crystal & space group & case & method & DOS within ~0.4 eV of E$_F$ [states/eV per atom] \\
\hline
C$_6$Ta$_5$W & C2/m & - & r²SCAN & 0.328 \\
Nb$_4$S$_2$Se$_2$Ta & C2/m & P$_\text{S}$ defect, substituted fraction x = 1/6 & HSE06 & 0.373 \\